LAK ΔSCF on r²SCAN geometries run on InGaZnO₄ with an amorphous structure, O atom (neighbours Ga at 1.86 Å (which has 5 O), Ga at 1.88 Å (4 O), In at 2.31 Å (4 O), In at 2.42 Å (6 O); 3.77 Å from the defect) at an O vacancy (charge 0; the missing O was bonded to 3 In and 1 Zn; nearest metals In at 1.7 Å, Zn at 1.7 Å, In at 2.3 Å, In at 2.6 Å and Ga at 3.6 Å) (remark: not checked against measurements; a learned potential made the glass) finished: E_B(O 1s) − ⟨E_B(O 1s, defect-free film)⟩ = 0.27 eV